Computed values

crystal	case	method	remark	result
tetragonal (P42/nmc) phase of HfO₂ doped with Nd on 18.8% of cation sites, with 4.69% of the O sites vacant for charge compensation	cell and ions relaxed to zero stress, single Hf₂₆Nd₆O₆₁ SQS cell	DFT-LDA	not checked against measurements; the tetragonal cell is distorted, and is tetragonal only on average; nearer to cubic than to tetragonal	smallest pseudocubic lattice constant 5.103 Å; middle pseudocubic lattice parameter 5.104 Å; length of the longest pseudocubic cell edge 5.110 Å
gas-phase reaction MgCp(iBu) → MgCp + iBu	-	a collision-limit estimate on ωB97M-V//PBE0-D3(BJ)	not checked against measurements	maximum possible log10 k∞ at 200 °C, k∞ in s⁻¹ -10.5; maximum possible log10 k∞ at 300 °C, k∞ in s⁻¹ -5.3; maximum possible log10 k∞ at 400 °C, k∞ in s⁻¹ -1.7